Simulation summary

With DFT-r2SCAN, we obtain for substitutional S at the Rh site of the Σ5 (310)[001] symmetric tilt grain boundary in CsCl-type RhAl (one Rh atom replaced by solute per 0.84 nm² of GB, 0.9 Å from the boundary plane) (remark: not checked against measurements) an E_seg vs. substitutional solute in bulk RhAl (E_seg < 0: segregation favored) of -2.21 eV.